Simulation summary

1. α-MoTe₂, gadolinium-for-molybdenum substitution (Gd(Mo)): DD-RSH-CAM minimum Gd–Te interatomic distance in charge state -3 2.93 Å, off-center displacement of Gd (charge state -3) 0.00 Å